HSE run on tetragonal SrTiO3 in I4/mcm, Al on Ti's site, charge 0, spin 1/2, about C1 symmetry, nucleus: Sr with 12 O at 2.65 to 2.86 Å, 2.79 Å from the atom with the most spin, mean of 2 alike (remark: this charge is never the stable one; some of the distortion may be the host's own) finished: ⁸⁷Sr QCC (eQV_zz/h) = 9.57 MHz, ηQ = 0.63, spin density integrated over the atom's Voronoi cell = -0.002 electrons, s-projected spin magnetization within the atom's PAW sphere = -0.002 electrons, Nd↑ − Nd↓ in the atom's PAW sphere = -0.002 electrons